hydroxylated monoclinic HfO2(-111), with 2.3 terminal OH and 2.3 bridging OH per nm², C atom (in C8H10O2Ru; bonded to 3 C and Ru; one of 2 alike) of the adsorbed product of the step Ru(dmbd)(CO)3 → Ru(dmbd)(CO)2* + CO (dmbd = 2,3-dimethylbutadiene), coverage 0.76 per nm² by PBEsol ΔSCF on r2SCAN+rVV10 geometries (remark: not checked against measurements; the product may have lower forms) -> core-level C 1s binding-energy shift (relative to C bonded to 3 C and Ru in gaseous Ru(dmbd)(CO)3) -1.13 eV
chlorinated α-Al2O3(0001), with 5.1 terminal Cl and 5.1 bridging OH per nm², C atom (in C4H12NSi; bonded to 3 H and C; one of 2 alike) of the adsorbed product of the step O-H* + SiH2(NEt2)2 → O-SiH2(NEt2)* + HNEt2, coverage 0.73 per nm² by PBEsol ΔSCF on r2SCAN+rVV10 geometries (remark: not checked against measurements; the product may have lower forms) -> core-level C 1s binding-energy shift (relative to C bonded to 3 H and C in gaseous SiH2(NEt2)2) 0.31 eV
SiO$_{2}$(101) (α-cristobalite, single SiOH: 4.9 nm⁻²), C atom (in C8H17CoN2; bonded to H, N and 2 C; one of 2 alike) of the adsorbed product of the step O-H* + Co(iPr-amd)2 → O-Co(iPr-amd)* + HiPr-amd (iPr-amd = N,N'-diisopropylacetamidinato), coverage 0.61 per nm² by r2SCAN ΔSCF on r2SCAN+rVV10 geometries (remark: not checked against measurements; the product may have lower forms) -> core-level C 1s binding-energy shift (relative to C bonded to 4 H in gaseous CH4) 0.20 eV, initial-state part of the C 1s shift (relative to C bonded to 4 H in gaseous CH4) 1.99 eV, final-state (screening) part of the C 1s shift (relative to C bonded to 4 H in gaseous CH4) -1.79 eV
hydroxylated anatase TiO2(001), with 4.7 terminal OH per nm², C atom (bonded to 3 H and C; C-C 1.48 Å) of intact adsorbed acetylacetone (enol), coverage 0.78 per nm² by PBEsol ΔSCF on r2SCAN+rVV10 geometries (remark: not checked against measurements; the real surface's full reconstruction is left out) -> core-level C 1s binding-energy shift (relative to C bonded to 3 H and C in gaseous Hacac, 1.49 Å from its heavy neighbour) -0.11 eV